DFT results

crystal & symmetry & functional & result \\
\hline
BiLa$_{6}$Se$_{3}$S$_{2}$ & C2/m & r2SCAN+rVV10 & unscreened free-carrier plasma energy ħω_p 3.42 eV; lowest principal unscreened plasma frequency 3.08 eV; lowest plasmon energy ħω_pl 11.16 eV; solar absorptance of an opaque sample 53 %; visible transmittance T$_{vis}$ at a film thickness of 10 nm 64 %; bandwidth of hyperbolic dispersion 0.00 eV \\
RbSiH5 & Ima2 & r²SCAN & Si–H nearest-neighbor distance 1.54 Å; Rb–H nearest-neighbor distance 2.74 Å \\
Zr$_{2}$Hf & Pnma & r²SCAN & CIE 1976 lightness 83; CIE a* -2; CIELAB b* 1; CIELAB chroma 2 \\
SnCdNa$_{2}$ & P6$_{3}$/mmc & r²SCAN & D(E$_{F}$) 0.059 per eV per atom \\
InY$_{4}$N$_{2}$S & P$\bar{6}$m2 & r²SCAN & N quadrupolar coupling magnitude 0.093 MHz; highest ν$_{NQR}$(N) 0.070 MHz; zz component of the S electric-field-gradient tensor in its principal axis system 2.82 ×10²¹ V/m²; asymmetry parameter of the electric field gradient at S 0.00; S quadrupolar coupling magnitude 4.73 MHz; highest ν$_{NQR}$(S) 2.36 MHz \\
InSbS4 & P2/m & r2SCAN+rVV10 & average Bader volume per In atom 14.8 Å3; average Bader volume per Sb atom 15.2 Å3; average Bader volume per S atom 27.1 Å3 \\
Ca2GeSiN4 & I-4 & r²SCAN & K$_{0}$ 138 GPa \\
K$_{2}$Rb$_{3}$CsAs$_{2}$ & P3m1 & r2SCAN+rVV10 & formation enthalpy -0.45 eV per atom \\
Al$_{2}$Zn$_{5}$S$_{8}$ & I$\bar{4}$m2 & HSE & calculated direct band gap 3.55 eV; calculated band gap with SOC 3.54 eV \\
InK$_{2}$Rb$_{3}$Cl$_{6}$ & C2/m & r2SCAN+rVV10 & average Bader charge of Rb 0.85 e; average Bader charge of K 0.85 e; average Bader charge of In 0.77 e; average Bader charge of Cl -0.84 e \\
Ni$_{3}$Mn$_{2}$La & P6/mmm & r²SCAN & intensity reflection coefficient at 450 nm 51 %; intensity reflection coefficient at 550 nm 54 %; intensity reflection coefficient at 633 nm 58 %; intensity reflection coefficient at 650 nm 58 % \\
In$_{2}$Pd$_{5}$Hf & I4/mmm & r²SCAN & zz component of the Hf electric-field-gradient tensor in its principal axis system -2.49 ×10²¹ V/m²; asymmetry parameter of the electric field gradient at Hf 0.00; Hf quadrupolar coupling magnitude 203 MHz; highest ν$_{NQR}$(Hf) 43.5 MHz; zz component of the In electric-field-gradient tensor in its principal axis system -6.38 ×10²¹ V/m²; asymmetry parameter of the electric field gradient at In 0.00 \\